formula	space group	theory	lanthanum 5d occupation number per atom	occupied La 5d band center relative to the valence band maximum [eV]	lanthanum 4f occupation number per atom	occupied La 4f band center relative to the valence band maximum [eV]	bismuth 6s occupation number per atom	occupied Bi 6s band center relative to the valence band maximum [eV]
CaLa2BiO6	R3	DFT-r2SCAN	1.2	-3.15	0.2	-2.32	1.5	-8.70